r²SCAN gives an In atom (bonded to 5 O at 2.06 to 2.26 Å) in amorphous 1:2:1 indium-gallium-zinc oxide (pristine, quenched model 2) (remark: such values missed their lab check, which had only other elements; a learned potential made the glass) a quadrupole coupling C_Q of ¹¹⁵In of -218 MHz and a field-gradient asymmetry η of 0.69.
LAK on r2SCAN geometries gives an In atom (bonded to 6 O at 2.10 to 2.35 Å) in amorphous 4:1:1 indium-gallium-zinc oxide (pristine, quenched model 3) (remark: such values missed their lab check, which had only other elements; a learned potential made the glass) a quadrupole coupling C_Q of ¹¹⁵In of 160 MHz.
HSE06 on r2SCAN geometries gives an In atom (bonded to 6 O; 3.67 Å from the defect) at interstitial H (charge -1; as H on metal; nearest metals Zn at 1.7 Å, In at 1.8 Å, Zn at 2.5 Å, In at 2.8 Å and Zn at 3.3 Å) in amorphous In-Zn-O with In:Zn = 1:1 (remark: such values missed their lab check, which had only other elements; a learned potential made the glass; usually not the lowest form at this charge) a quadrupole coupling C_Q of ¹¹⁵In of -256 MHz.
r²SCAN predicts that an In atom (bonded to 6 O; 3.16 Å from the defect) at interstitial H (charge -1; as a hydroxyl; nearest metals In at 2.6 Å, In at 2.7 Å, In at 2.7 Å, In at 3.2 Å and In at 3.2 Å) in amorphous form of In2O3 (remark: such values missed their lab check, which had only other elements; a learned potential made the glass; it may ionize in a larger cell; metals trap two of the electrons, and in HSE06 such forms are almost never as stable as charge +1; includes a lasting rearrangement of the glass) has a quadrupole coupling C_Q of ¹¹⁵In of -130 MHz and a field-gradient asymmetry η of 0.49.
HSE06 on r2SCAN geometries predicts that an In atom (bonded to 5 O and 1 H; to 6 O without the defect; 2.20 Å from the defect) at interstitial H (charge -1; as H on metal; nearest metals In at 1.7 Å, In at 2.2 Å, Zn at 2.3 Å, Zn at 3.4 Å and In at 3.5 Å) in amorphous In-Ga-Zn oxide (In:Ga:Zn = 10:1:1) (remark: such values missed their lab check, which had only other elements; a learned potential made the glass; usually not the lowest form at this charge; includes a lasting rearrangement of the glass) has a quadrupole coupling C_Q of ¹¹⁵In of -280 MHz.
r²SCAN gives an In atom (bonded to 5 O; to 6 O without the defect; 3.62 Å from the defect) at interstitial H (charge -1; as a hydroxyl; nearest metals Zn at 2.3 Å, In at 2.4 Å, Zn at 2.4 Å, Zn at 2.5 Å and Zn at 2.8 Å) in amorphous form of InGaZnO4 (remark: such values missed their lab check, which had only other elements; a learned potential made the glass; it may ionize in a larger cell; metals trap two of the electrons, and in HSE06 such forms are almost never as stable as charge +1; includes a lasting rearrangement of the glass) a quadrupole coupling C_Q of ¹¹⁵In of -191 MHz and a field-gradient asymmetry η of 0.72.
LAK on r2SCAN geometries predicts that an In atom (bonded to 5 O; to 6 O without the defect; 2.56 Å from the defect) at an O vacancy (charge +2; the missing O was bonded to 2 In, 1 Ga and 1 Zn; nearest metals Zn at 1.8 Å, Ga at 2.5 Å, In at 2.6 Å, In at 2.7 Å and Zn at 3.5 Å) in amorphous 4:2:3 indium-gallium-zinc oxide (remark: such values missed their lab check, which had only other elements; a learned potential made the glass; the structure isn't a minimum in HSE06) has a quadrupole coupling C_Q of ¹¹⁵In of -202 MHz.
HSE06 on r2SCAN geometries gives an In atom (neighbours O at 2.06, 2.17, 2.20 and 2.44 Å; H at 1.75 Å; nearest metal Zn at 3.07 Å; 1.75 Å from the defect) at an O vacancy holding two H (charge 0; as two H on metals; the missing O was bonded to 1 In and 3 Zn; nearest metals Zn at 1.9 Å, Zn at 2.1 Å, In at 2.1 Å, Zn at 2.8 Å and Zn at 3.3 Å) in amorphous 3:1:1 indium-gallium-zinc oxide (remark: such values missed their lab check, which had only other elements; a learned potential made the glass) a quadrupole coupling C_Q of ¹¹⁵In of -365 MHz and a field-gradient asymmetry η of 0.30.
r²SCAN predicts that an In atom (bonded to 6 O; 3.30 Å from the defect) at interstitial H (charge -1; as a hydroxyl; nearest metals Zn at 2.3 Å, Zn at 2.5 Å, In at 2.7 Å, In at 2.9 Å and In at 2.9 Å) in amorphous In-Zn-O with In:Zn = 2:1 (remark: such values missed their lab check, which had only other elements; a learned potential made the glass; it may ionize in a larger cell; metals trap two of the electrons, and in HSE06 such forms are almost never as stable as charge +1; includes a lasting rearrangement of the glass) has a quadrupole coupling C_Q of ¹¹⁵In of 256 MHz and a field-gradient asymmetry η of 0.52.
LAK on r2SCAN geometries predicts that an In atom (bonded to 5 O; to 6 O without the defect; 3.33 Å from the defect) at interstitial H (charge -1; as H on metal; nearest metals Zn at 1.6 Å, Zn at 1.8 Å, Zn at 2.3 Å, Zn at 3.1 Å and In at 3.3 Å) in amorphous In-Zn oxide (In:Zn = 1:2) (remark: such values missed their lab check, which had only other elements; a learned potential made the glass; usually not the lowest form at this charge; includes a lasting rearrangement of the glass) has a quadrupole coupling C_Q of ¹¹⁵In of 86 MHz.
r²SCAN predicts that an In atom (bonded to 5 O; 3.17 Å from the defect) at an O vacancy (charge +2; the missing O was bonded to 2 In and 2 Zn; nearest metals Zn at 2.1 Å, In at 2.4 Å, In at 2.5 Å, Zn at 2.5 Å and In at 3.2 Å) in amorphous In-Ga-Zn oxide (In:Ga:Zn = 3:1:2) (remark: such values missed their lab check, which had only other elements; a learned potential made the glass) has a quadrupole coupling C_Q of ¹¹⁵In of -323 MHz and a field-gradient asymmetry η of 0.24.
HSE06 on r2SCAN geometries predicts that an In atom (bonded to 6 O at 2.10 to 2.27 Å) in amorphous In-Ga oxide (In:Ga = 1:1) (defect-free, quenched sample 1) (remark: such values missed their lab check, which had only other elements; a learned potential made the glass) has a quadrupole coupling C_Q of ¹¹⁵In of 193 MHz.
HSE06 on r2SCAN geometries gives an In atom (bonded to 6 O; 2.63 Å from the defect) at interstitial H (charge +1; as a hydroxyl; nearest metals In at 2.6 Å, In at 2.7 Å, In at 2.7 Å, In at 2.8 Å and In at 3.0 Å) in amorphous In-Zn-O with In:Zn = 5:1 (remark: such values missed their lab check, which had only other elements; a learned potential made the glass) a quadrupole coupling C_Q of ¹¹⁵In of -78 MHz.
r²SCAN gives an In atom (bonded to 4 O; 3.34 Å from the defect) at an O vacancy holding one H (charge +1; as H on metal; the missing O was bonded to 3 In and 1 Zn; nearest metals In at 1.9 Å, In at 2.5 Å, Zn at 2.6 Å, In at 2.7 Å and In at 3.3 Å) in amorphous 2:1:1 indium-gallium-zinc oxide (remark: such values missed their lab check, which had only other elements; a learned potential made the glass; includes a lasting rearrangement of the glass; the sign means little, as η is near 1) a quadrupole coupling C_Q of ¹¹⁵In of -231 MHz and a field-gradient asymmetry η of 0.94.
LAK on r2SCAN geometries gives an In atom (bonded to 6 O; to 7 O without the defect; 3.95 Å from the defect) at interstitial H (charge +1; as a hydroxyl; nearest metals In at 2.5 Å, In at 2.7 Å, In at 2.7 Å, Ga at 2.8 Å and Ga at 2.9 Å) in amorphous In-Ga-O with In:Ga = 3:1 (remark: such values missed their lab check, which had only other elements; a learned potential made the glass; includes a lasting rearrangement of the glass) a quadrupole coupling C_Q of ¹¹⁵In of -158 MHz.
HSE06 on r2SCAN geometries predicts that an In atom (neighbours O at 2.09, 2.10, 2.15, 2.17 and 2.27 Å; H at 2.13 Å; nearest metal Ga at 3.02 Å; 2.13 Å from the defect) at interstitial H (charge -1; as H on metal; nearest metals In at 2.1 Å, In at 2.2 Å, In at 2.2 Å, In at 2.9 Å and Zn at 2.9 Å) in amorphous 5:1:6 indium-gallium-zinc oxide (remark: such values missed their lab check, which had only other elements; a learned potential made the glass; usually not the lowest form at this charge) has a quadrupole coupling C_Q of ¹¹⁵In of -200 MHz and a field-gradient asymmetry η of 0.59.
LAK on r2SCAN geometries gives an In atom (bonded to 5 O at 2.08 to 2.30 Å) in amorphous In-Ga-Zn oxide (In:Ga:Zn = 1:3:2) (defect-free, quenched sample 7) (remark: such values missed their lab check, which had only other elements; a learned potential made the glass) a quadrupole coupling C_Q of ¹¹⁵In of 170 MHz.
r²SCAN predicts that an In atom (bonded to 6 O; 2.16 Å from the defect) at an O vacancy (charge +2; the missing O was bonded to 4 In; nearest metals In at 2.2 Å, In at 2.4 Å, In at 2.4 Å, In at 2.4 Å and Zn at 3.6 Å) in amorphous 5:1:3 indium-gallium-zinc oxide (remark: such values missed their lab check, which had only other elements; a learned potential made the glass) has a quadrupole coupling C_Q of ¹¹⁵In of 181 MHz and a field-gradient asymmetry η of 0.47.
LAK on r2SCAN geometries gives an In atom (bonded to 5 O; to 6 O without the defect; 2.62 Å from the defect) at an O vacancy holding two H (charge +2; as one H on metal and a hydroxyl; the missing O was bonded to 2 In and 2 Zn; nearest metals Zn at 1.8 Å, Zn at 2.3 Å, In at 2.5 Å, In at 2.6 Å and Zn at 2.8 Å) in amorphous In-Zn-O with In:Zn = 1:3 (remark: such values missed their lab check, which had only other elements; a learned potential made the glass) a quadrupole coupling C_Q of ¹¹⁵In of 348 MHz.
HSE06 on r2SCAN geometries gives an In atom (bonded to 5 O; 3.41 Å from the defect) at interstitial H (charge +1; as a hydroxyl; nearest metals Ga at 2.4 Å, Zn at 2.8 Å, In at 2.8 Å, In at 3.4 Å and In at 3.5 Å) in amorphous 2:3:1 indium-gallium-zinc oxide (remark: such values missed their lab check, which had only other elements; a learned potential made the glass) a quadrupole coupling C_Q of ¹¹⁵In of -311 MHz.
HSE06 on r2SCAN geometries predicts that an In atom (bonded to 5 O; 3.28 Å from the defect) at interstitial H (charge -1; as H on metal; nearest metals Ga at 1.6 Å, Ga at 1.7 Å, Ga at 2.9 Å, Ga at 3.1 Å and Ga at 3.2 Å) in amorphous In-Ga-Zn oxide (In:Ga:Zn = 1:4:1) (remark: such values missed their lab check, which had only other elements; a learned potential made the glass; usually not the lowest form at this charge) has a quadrupole coupling C_Q of ¹¹⁵In of -237 MHz.
LAK on r2SCAN geometries gives an In atom (bonded to 5 O; 3.89 Å from the defect) at interstitial H (charge -1; as H on metal; nearest metals In at 1.8 Å, Ga at 1.9 Å, Zn at 3.3 Å, In at 3.4 Å and In at 3.4 Å) in amorphous In-Ga-Zn oxide (In:Ga:Zn = 2:2:1) (remark: such values missed their lab check, which had only other elements; a learned potential made the glass; usually not the lowest form at this charge; includes a lasting rearrangement of the glass) a quadrupole coupling C_Q of ¹¹⁵In of 150 MHz.